First-principles data

Ca3WO6 in Pc, (012) surface | r²SCAN+U | γ_surf: 1.15 J/m2
Li5Ag4GeSb2 in P3m1, (10-11) surface | r²SCAN | γ_surf: 0.57 J/m2
Ge4Re3Te3(1 1 1) surface in Im-3m, cubic | r²SCAN+rVV10 | γ_surf: 1.31 J/m2
SnW2O8(1 0 0) surface in P2/c, monoclinic | r²SCAN | γ_surf: 0.45 J/m2